{"compound": "Ca3SbBr3", "space_group": "Pm-3m, #221", "method": "MGGAC", "calculated band gap [eV]": 2.47}
{"compound": "CaMgSe2", "space_group": "P4/mmm, #123", "method": "GLLB-SC", "calculated band gap [eV]": 3.48}